formula	symmetry	system	theory	remark	mean sizes of spin moments in atomic spheres (Mo) [μB]
Y₂Mo₁.₅Ti₀.₅O₇	Fd3̄m	random substitutional alloy	r2SCAN+U	The cell didn't keep the structure that is given, since the atoms of one kind of site moved 0.10 Å together, so its values are those of a distorted form	1.12